formula  case  functional  remark  outward translational energy of desorbed SiF₂ (estimated, 5.502 eV recoil) [eV]
Si₀.₅Ge₀.₅(100)-(2×1) with one H on each dimer atom, then H replaced by F at 4.9 per nm²  recoil ejection of SiF2 from the surface, entire SiF₂ fragment knocked perpendicularly away from the surface, initially held by 2 Si–Si bonds with its Si atom 3.01 Å lower than the highest atom, lateral cell area 1.22 nm², 0 K  r2SCAN molecular dynamics  not checked against measurements  0.08